{"compound": "cubic Co", "space_group": "Fm-3m", "method": "Meep, on r2SCAN", "wire-grid extinction ratio at 248 nm [dB]": 16.2, "wire-grid transmittance at 248 nm [%]": 45}
{"compound": "trigonal Ag2NaCsTe2", "space_group": "P-3m1", "method": "r2SCAN+rVV10", "calculated band gap [eV]": 1.07}